Calculated properties

Compound; Space group; System; Theory; Remark; Result
Cu₂Mo; I4/mmm, tetragonal; -; vdW-DF-C09; -; "mean density of states in a window of roughly ±0.2 eV centred on EF 0.604 states/eV per atom; Fermi velocity averaged over the Fermi surface 5.511 10⁵ m/s; G_VRH 74.54 GPa; modulus of elasticity (Hill average) 199.7 GPa; elastic stiffness constant C11 316.7 GPa; elastic stiffness constant C12 141.3 GPa"
Ta2NbCN2; Cm; -; SevenNet-l3i5 (machine-learned potential); -; "speed of sound (shear waves, polycrystal) 3.870 km/s; Debye temperature from elastic constants 572.3 K"
Ir₆SiGe; I4̄2m, tetragonal; +2.25% uniaxial strain parallel to [001]; HSE; without LO-TO splitting; ω_max(Γ) 388 cm⁻¹
Zr₂Hf; P6/mmm, hexagonal; -0.5% biaxial strain parallel to (0001); HSE; -; lowest optical phonon frequency at Γ (imaginary shown as negative) 107.9 cm⁻¹
magnesium metastannate; P2₁/m, monoclinic; under biaxial strain of +3% in the (001) plane, other dimensions fixed; r²SCAN+D3(BJ); without LO-TO splitting; ω_max(Γ) 729 cm⁻¹
Ge₂STe₃; Cm, monoclinic; -; HSE06+D3(BJ); -; calculated direct band gap 0.639 eV
AuAlSeS; P-1; -; rMS-RPBEl; -; me* 0.28 mₑ
In2Ga4NP4As; P1; -; MACE-MPA-0+D3(BJ) (machine-learned potential); -; "G_VRH 35.10 GPa; modulus of elasticity (Hill average) 91.53 GPa; Γ-point frequency of the computational cell's topmost phonon branch 435.0 cm⁻¹; ΔE_mix vs. R3 In₆NP₄As and R3 Ga₆NP₄As -4.157 meV/atom; isotropic Poisson ratio (VRH) 0.304; empirically predicted hardness HV 5.300 GPa"